Within r²SCAN, the (100) surface of triclinic SmBO₃ (outermost layer 2 O, subsurface Sm, from the bulk band edges) (remark: 4f levels left out) is found to have an electron affinity of 0.16 eV.
Within DD-RSH-CAM, Hf-site Al (Al(Hf)) in cubic HfV₂O₇ (Pa3̄) (remark: further charges may be stable) is found to have an E(0/−1) - E_VBM of 2.37 eV and an E_CBM - E(0/−1) of 3.71 eV.